DFT results

Crystal; Symmetry; System; Theory; Remark; Energy of substitution [eV]
LiNbO2; P63/mmc; Re substituting for Li, 1 in 8; PBEsol; -; 9.13
HfPd9Zn2; P4/mmm; In substituting for Zn, 1 in 4; r²SCAN+rVV10; -; -0.68
cubic Ba2YSnO6; Fm-3m; substitutional S on the O site (S_O), 1 in 18; PBEsol; -; 0.80
BaSi2-type SrGe2; -; substitutional La on the Sr site (La_Sr) (9-fold site), 1 in 8; r²SCAN+D3(BJ)-ATM+SOC; doubtful; -0.10
2H-ScCuO2; P63/mmc; substitutional Gd on the Sc site (Gd_Sc), 1 in 8; r2SCAN; -; 0.86
rhombohedral ordered Ga0.25Al0.75As; R3m; substitutional Sn on the Al site (Sn_Al) (site 4 of 6), 1 in 18; HSE06; doubtful: it includes the strain energy of another functional's geometry; 2.18
K3ZrNb2O9; P-3m1; Sb substituting for Nb, 1 in 6; HSE06; -; 4.91
La2Zn3GaGe4; C222; Ba substituting for La, 1 in 6; GAM; doubtful: it includes the strain energy of another functional's geometry; 0.55